Calculated properties

Crystal, Space group, Case, Theory, "Superconducting transition temperature from anisotropic Eliashberg theory in r2SCAN, including any correction for spin-orbit coupling [K]"
NbTi6CN6, R3m, spin-orbit: if heavy, anisotropic Eliashberg theory in r²SCAN, 15.5
Ba4O3, R-3m, -, anisotropic Eliashberg theory in r²SCAN, 0.2
RuB2, R-3m, spin-orbit: if heavy, anisotropic Eliashberg theory in r²SCAN, 23.3
ScAsS, P3m1, spin-orbit: if heavy, anisotropic Eliashberg theory in r²SCAN, 1.6
rock-salt ScS, -, spin-orbit: if heavy, anisotropic Eliashberg theory in r²SCAN, 9.2
VMo7, P4/mmm, -, anisotropic Eliashberg theory in r²SCAN, 0.1
Mo2TiC2, P-3m1, -, anisotropic Eliashberg theory in r²SCAN, 1.2
Tc6MoC, P3m1, -, anisotropic Eliashberg theory in r²SCAN, 12.4